Simulation summary

At the PBE+D3(BJ) level, AlInP2 in P-4m2 (remark: doubtful: it includes the strain energy of another functional's geometry) shows a ΔH_mix relative to InP (F-43m) and AlP (F-43m) of 13.18 meV atom⁻¹.
At the DFT-PBEsol level, AlIn3P4 in P-43m (remark: doubtful: it includes the strain energy of another functional's geometry) shows a ΔH_mix relative to InP (F-43m) and AlP (F-43m) of 7.346 meV atom⁻¹.